DFT results

Q: What does DFT-PBEsol give for rhombohedral NiGeO3 in R3c (remark: not the ground state)?
A: The elastic constant C44 is 109.6 GPa, the highest spin magnetic moment among all atomic sites is 1.554 Bohr magnetons, the polycrystalline Poisson's ratio ν (Hill average) is 0.285, the isotropic aggregate VP is 7.532 km/s, the aggregate shear-wave velocity VS is 4.130 km/s and the Debye temperature from elastic wave velocities is 649.6 K.